Simulation summary

Crystal & System & Functional & Remark & Reactant adsorption energy (negative if bound) [eV] & Overall reaction energy, from separated reactants to separated products [eV] & Product-complex energy relative to the separated reactants (products adsorbed, not yet desorbed) [eV] & E_des of the gaseous product [eV] \\
\hline
α-quartz SiO2(10-10) hydroxylated with 7.6 vicinal silanols per square nanometre & reaction O-H* + SiH3(NiPr2) → O-SiH3* + HNiPr2 (first ligand exchange), surface supercell of 1.31 nm² & ωB97M-V//r²SCAN+rVV10 with a CCSD(T) cluster correction & not checked against measurements & -0.75 & -0.70 & -1.09 & 0.38 \\